DFT results

At the hybrid DFT (HSE06) level, monoclinic indium trichloride (InCl3) (C2/m, No. 12) shows a calculated band gap of 4.92 eV.